Simulation summary

With SCAN+rVV10, we obtain for La2PdSi3 in Fmmm an electronic DOS in a window of about ±0.4 eV centered on the Fermi energy of 0.427 states/eV per atom.
Calculations on Mn substituting for Mg (next to 5 Au, 3 In and 6 Mg) in Mg4Au3In in R-3m (25% Mn) with r2SCAN+SOC yield an electronic DOS in a window of about ±0.4 eV centered on the Fermi energy of 0.311 states/eV per atom, a total magnetization of the cell of 4.071 Bohr magnetons, a largest atomic spin magnetic moment of 4.070 Bohr magnetons and a magnitude of the largest atomic orbital magnetic moment of 0.019 Bohr magnetons.